{"formula": "antipolar orthorhombic (Pbca) ZrO2 with Al on 12.5% of the cation sites and compensating vacancies on 3.12% of the O sites, with the dopants clustered on neighbouring sites", "case": "Zr₂₈Al₄O₆₂ supercell, zero stress", "xc": "r²SCAN+rVV10", "effective coordination number of Al": 5.2, "mean bond length of Al [Å]": 1.923, "effective coordination number of Zr": 6.7, "mean bond length of Zr [Å]": 2.140, "effective coordination number of O": 3.3, "mean bond length of O [Å]": 2.106}
{"formula": "rock salt AlN with Li on 4.17% of the cation sites and Si on 8.33% of the cation sites", "case": "stress-free, one quasi-random Al42Si4Li2N48 cell", "xc": "r²SCAN+rVV10", "effective coordination number of Al": 5.9, "mean bond length of Al [Å]": 2.011, "effective coordination number of Li": 6.0, "mean bond length of Li [Å]": 2.104, "effective coordination number of Si": 5.7, "mean bond length of Si [Å]": 1.913}
{"formula": "layered hexagonal (held flat) AlN with Sr on 8.33% of the cation sites and Ge on 8.33% of the cation sites", "case": "stress-free, one quasi-random Al40Sr4Ge4N48 cell", "xc": "r²SCAN+rVV10", "effective coordination number of Al": 4.3, "mean bond length of Al [Å]": 1.955, "effective coordination number of Sr": 5.0, "mean bond length of Sr [Å]": 2.309, "effective coordination number of Ge": 4.8, "mean bond length of Ge [Å]": 1.959}
{"formula": "Zn/Hf co-substituted AlN in the layered hexagonal phase, kept flat, with cation-site fractions of 16.7% and 16.7%, respectively", "case": "-1% biaxial strain relative to the wurtzite phase's (0001) plane, one Al₃₂Zn₈Hf₈N₄₈ SQS cell", "xc": "r²SCAN+rVV10", "effective coordination number of Al": 3.3, "mean bond length of Al [Å]": 1.817, "effective coordination number of Zn": 3.2, "mean bond length of Zn [Å]": 1.913, "effective coordination number of Hf": 4.1, "mean bond length of Hf [Å]": 2.015}
{"formula": "Al/W co-substituted Pca2₁ HfO₂ (Al on 12.5% of cation sites, W on 6.25% of cation sites)", "case": "stress-free, Hf₂₆Al₄W₂O₆₄ SQS supercell, one configuration", "xc": "r²SCAN+rVV10", "effective coordination number of Al": 5.1, "mean bond length of Al [Å]": 1.928, "effective coordination number of Hf": 6.4, "mean bond length of Hf [Å]": 2.113, "effective coordination number of W": 5.1, "mean bond length of W [Å]": 1.890}
{"formula": "sphalerite-type AlN with In and Gd occupying 16.7% and 16.7% of the cation sublattice, respectively", "case": "stress-free, Al₃₂In₈Gd₈N₄₈ SQS supercell, one configuration", "xc": "r²SCAN+rVV10", "effective coordination number of Al": 4.0, "mean bond length of Al [Å]": 1.914, "effective coordination number of Gd": 4.0, "mean bond length of Gd [Å]": 2.244, "effective coordination number of In": 4.0, "mean bond length of In [Å]": 2.148}
{"formula": "In/La co-substituted AlN in the layered hexagonal phase, kept flat, with cation-site fractions of 8.33% and 8.33%, respectively", "case": "stress-free, Al₄₀In₄La₄N₄₈ SQS supercell, one configuration", "xc": "r²SCAN+rVV10", "effective coordination number of Al": 4.1, "mean bond length of Al [Å]": 1.944, "effective coordination number of In": 4.8, "mean bond length of In [Å]": 2.164, "effective coordination number of La": 4.7, "mean bond length of La [Å]": 2.327}
{"formula": "Zn/Zr co-substituted AlN in the layered hexagonal phase, kept flat, with cation-site fractions of 8.33% and 8.33%, respectively", "case": "+1% biaxial strain relative to the wurtzite phase's (0001) plane, one Al₄₀Zn₄Zr₄N₄₈ SQS cell", "xc": "r²SCAN+rVV10", "effective coordination number of Al": 3.6, "mean bond length of Al [Å]": 1.856, "effective coordination number of Zn": 3.7, "mean bond length of Zn [Å]": 1.971, "effective coordination number of Zr": 4.3, "mean bond length of Zr [Å]": 2.035}
{"formula": "(Al, P)-codoped t-HfO₂ (P42/nmc) with dopants on 9.38% and 9.38% of cation sites, respectively", "case": "stress-free, Hf₂₆Al₃P₃O₆₄ SQS supercell, one configuration", "xc": "r²SCAN+rVV10", "remark": "the tetragonal cell is distorted, and is tetragonal only on average", "effective coordination number of Al": 4.3, "mean bond length of Al [Å]": 1.848, "effective coordination number of Hf": 6.4, "mean bond length of Hf [Å]": 2.123, "effective coordination number of P": 4.0, "mean bond length of P [Å]": 1.554}
{"formula": "polar orthorhombic ZrO₂ (space group Pca2_1) with 3.12% of the cations replaced by Al and 1.56% of the anions replaced by H", "case": "stress-free, Zr₃₁AlO₆₃H SQS supercell, one configuration", "xc": "r²SCAN+rVV10", "effective coordination number of Al": 5.8, "mean bond length of Al [Å]": 1.955, "effective coordination number of Zr": 6.7, "mean bond length of Zr [Å]": 2.141, "effective coordination number of O": 3.4, "mean bond length of O [Å]": 2.134}
{"formula": "non-polar orthorhombic (Pbcn) Hf0.5Zr0.5O2 with Al on 12.5% of the cation sites and W on 6.25% of the cation sites", "case": "stress-free, one quasi-random Hf13Zr13Al4W2O64 cell", "xc": "r²SCAN+rVV10", "effective coordination number of Al": 5.5, "mean bond length of Al [Å]": 1.937, "effective coordination number of Hf": 5.7, "mean bond length of Hf [Å]": 2.071, "effective coordination number of Zr": 5.7, "mean bond length of Zr [Å]": 2.089}
{"formula": "layered hexagonal AlN held planar, containing substitutional oxygen on 6.25% of anion sites compensated by vacancies on 2.08% of cation sites", "case": "clamped to the wurtzite phase's (0001) plane at +1% biaxial strain, Al47N45O3 cell", "xc": "r²SCAN+rVV10", "effective coordination number of Al": 3.8, "mean bond length of Al [Å]": 1.847, "effective coordination number of N": 3.8, "mean bond length of N [Å]": 1.850, "effective coordination number of O": 2.5, "mean bond length of O [Å]": 1.800}